r2SCAN+rVV10 shifted to the HSE06 gap gives C12H19NO2 (space group Cc) a direct absorption edge (α = 1 μm⁻¹) of 6.35 eV, a calculated absorption onset relative to the band gap of 0.00 eV, a direct absorption edge (α = 10 μm⁻¹) of 6.36 eV, a direct absorption coefficient at 589 nm of 0.00 per μm and a photovoltaic efficiency limit of a 0.5 μm film from direct optical transitions of 0.0 %.
HSE06 gives Pu2O2Te (space group I4/mmm) a calculated smallest direct band-gap energy Eg,dir of 1.85 eV.
r2SCAN+rVV10 gives anti-CdCl2-type Cs2O an elastic modulus c11 of 27.7 GPa, an elastic modulus c12 of 11.2 GPa, an elastic modulus c13 of 10.0 GPa, an elastic modulus c33 of 16.8 GPa, an elastic modulus c44 of 5.4 GPa and an elastic modulus c14 of -1.0 GPa.
r2SCAN+rVV10 predicts that AlAgI4 (space group I-4) has a mean atoms-in-molecules (AIM) charge on Ag of 0.33 e, a mean atoms-in-molecules (AIM) charge on Al of 2.18 e and a mean atoms-in-molecules (AIM) charge on I of -0.63 e.
GW (G0W0 from r2SCAN) predicts that AuAgF4 (space group I4/mcm) has a calculated smallest direct band-gap energy Eg,dir of 3.01 eV, a Z_VBM of 0.63, a quasiparticle renormalization factor Z at the CBM of 0.70, a calculated E_gap with SO coupling of 2.92 eV and a calculated lowest direct energy gap with spin–orbit effects of 2.92 eV.
HSE06 gives MgSrSbBr (space group R-3m) a calculated bandgap of 2.06 eV.
r2SCAN+rVV10 gives BaP15 (space group P-1) a mean Bader basin volume V_Bader of Ba of 27.9 Å³ and a mean Bader basin volume V_Bader of P of 21.8 Å³.
r2SCAN shifted to the HSE06 gap predicts that Cu4Li2S3 (space group C2/m) has a RI at 589 nm (almost normal to the bc plane) of 2.79, a refractive index n along [010] at λ = 589 nm of 3.24 and a RI at 589 nm (8° from the c axis) of 3.49.
r2SCAN predicts that Ag3Ca4Si (space group R-3m) has an ε2 at 0.5 eV excluding the intraband (Drude) term of 32, an ε2 at 0.75 eV excluding the intraband (Drude) term of 21, an ε2 at 1 eV excluding the intraband (Drude) term of 33, an ε2 at 1.25 eV excluding the intraband (Drude) term of 37, an ε2 at 1.5 eV excluding the intraband (Drude) term of 18 and an ε2 at 2 eV excluding the intraband (Drude) term of 7.6.
r2SCAN predicts that CoTaB (space group Pnma) has a shortest Co–B distance of 2.11 angstrom and a shortest Ta–B distance of 2.42 angstrom.
r2SCAN+rVV10 gives PaTe2Br2 (space group C2/m) a protactinium 6d occupation number per atom of 2.6, a protactinium 5f occupation number per atom of 1.8, a protactinium 5f band centre (filled states only, Fermi level at zero) of -1.57 eV, a tellurium 5s occupation number per atom of 1.8, a tellurium 5s band centre (filled states only, Fermi level at zero) of -11.14 eV and a tellurium 5p occupation number per atom of 4.1.
r2SCAN gives ScHfFeCo (space group F-43m) an absolute local spin moment on Fe including SOC of 1.21 Bohr magnetons and an absolute local spin moment on Co including SOC of 1.15 Bohr magnetons.
r2SCAN predicts that IrCo4Fe3 (space group P4/mmm) has an unscreened intraband plasma energy of 5.93 eV, an energy of the lowest-lying plasmon of 15.63 eV, a Q_LSP (−ε′/ε″) at 633 nm of 0.14, a solar absorptance αs (opaque) of 36 %, a luminous transmittance of a 10 nm thick film of 22 % and a width of the hyperbolic region of 0.00 eV.
r2SCAN+rVV10 predicts that the 119Sn Mössbauer resonance in Bi2SnY6Te3 (space group C2/m) has a Sn Mössbauer isomer shift with respect to CaSnO3 or SnO2 of 1.84 mm/s, a tin quadrupole splitting Δ of -0.11 mm/s, a tin electric field gradient (Vzz) of 1.37 ×10²¹ V/m² and an asymmetry parameter of the electric field gradient at Sn of 0.01.
r2SCAN gives AuCu2Si (space group Pmm2) a formation energy per atom of 0.04 eV per atom.
r2SCAN gives Ti6AsN4 (space group Cmcm) a width of the hyperbolic region of 0.00 eV and an absorptive part ε2 of the interband dielectric function averaged from 800 to 2500 nm of 49.
r2SCAN+rVV10 gives C12H20CuN12Na2O18 (space group P-1) a Cu quadrupolar coupling magnitude of 23.8 MHz and a highest NQR transition frequency for Cu of 13.6 MHz.
r2SCAN predicts that Fe2SrP2 (space group I4/mmm) has a mean local plus induced spin moment per Fe atom of 2.5 Bohr magnetons.
r2SCAN predicts that KPuMo2O8 (space group P-3m1) has an atomic volume of 19.3 Å^3/atom.
HSE06 gives Chevrel phase Mo6NpSe8 a calculated bandgap of 0.00 eV.
r2SCAN gives La2YIn9 (space group P4/mmm) a lanthanum electric field gradient (Vzz) of 1.39 ×10²¹ V/m², an asymmetry parameter of the electric field gradient at La of 0.00, a La quadrupolar coupling magnitude of 6.95 MHz, a highest NQR transition frequency for La of 1.49 MHz, an yttrium electric field gradient (Vzz) of -1.72 ×10²¹ V/m² and an asymmetry parameter of the electric field gradient at Y of 0.00.
r2SCAN predicts that GaMg6Si (space group Amm2) has a mean atoms-in-molecules (AIM) charge on Mg of 0.99 e, a mean atoms-in-molecules (AIM) charge on Ga of -2.91 e and a mean atoms-in-molecules (AIM) charge on Si of -3.01 e.
r2SCAN gives MnCoIrGa (space group F-43m) a slope of ln(magnetic moment) vs. ln(volume) of 0.73 and a hydrostatic bulk modulus of 187 GPa.
r2SCAN gives BaSrCaMg (space group P4mm) a mean atoms-in-molecules (AIM) charge on Ba of 0.79 e, a mean atoms-in-molecules (AIM) charge on Sr of 1.01 e, a mean atoms-in-molecules (AIM) charge on Ca of -0.45 e and a mean atoms-in-molecules (AIM) charge on Mg of -1.35 e.